Calculated properties

Q: What does r²SCAN+U give for trigonal BiMn₂O₆ [P3̄1m, No. 162]?
A: The d ln M/d ln V is 0.39 and the inverse volume compressibility is 173 GPa.